First-principles data

- Cs2SiH6 (Fm-3m, No. 225): LDA static dielectric constant 6.1
- AgLiS (Pmn2_1, No. 31): r²SCAN static dielectric constant 12.5
- La2CaSe4 (Fd-3m, No. 227): r²SCAN static dielectric constant 12.3
- ordered Mg0.2Zn0.8Te (I-4m2, No. 119): r2SCAN+D4 static dielectric constant 9.7